First-principles data

## Nb2I7Br (Pc), NM calculation
r2SCAN+rVV10 results
calculated least direct gap: 0.73 eV

## Sc4ZrAlSi4 (Cmcm)
DFT-PBE results
volume: 18.6 Å³ per atom

## LiYAsH (P-6m2)
DFT-PBE results
formation energy: -0.97 eV per atom

## CoO(OH) (Pmn21)
DFT-HSE06 results
calculated band gap: 3.30 eV

## V5C2H4 (I4/mmm)
DFT-PBE results
shear modulus: 116 GPa
Young's modulus: 296 GPa

## Tl5Tm2Bi3Te10 (R-3m)
DFT-HSE06 results
remark: 4f levels left out
calculated least direct gap: 0.78 eV

## PaIr2Ga (P63/mmc)
DFT-PBEsol results
formation energy: -0.71 eV per atom

## KMn2Se2 (Fmmm)
DFT-r2SCAN results
density: 4.38 g/cm³
cohesive energy: 3.41 eV/atom
states at Fermi level: 0.18 per eV per atom

## YOs2B2 (Fddd)
DFT-r2SCAN results
calculated band gap: 0.00 eV

## CuHgSI (Pna2_1)
r2SCAN+rVV10 results
density: 6.81 g/cm³
energy above competing phases: 15 meV/atom
cohesive energy: 2.62 eV/atom
measured: CuHgSI (orthorhombic, low-temperature): density = 6.71 g/cm³

## Cs2CuBSe3 (C2/c)
DFT-PBE results
density: 3.47 g/cm³
energy above competing phases: 52 meV/atom
cohesive energy: 3.39 eV/atom

## CoMn2F6 (C2/c)
r2SCAN+U results
magnetic moment: 0.00 μB per atom

## RbAu3Te2 (P-3m1)
r2SCAN+rVV10 results
bulk modulus: 18 GPa

## Sr2AuBrF2 (P4mm)
DFT-PBE results
volume: 22.6 Å³ per atom

## Zr2TiP2Br2 (R-3m)
r2SCAN+rVV10 results
density: 5.22 g/cm³
cohesive energy: 5.28 eV/atom
states at Fermi level: 0.55 per eV per atom

## NaW2O6 (P4/mmm)
DFT-PBE results
volume: 12.8 Å³ per atom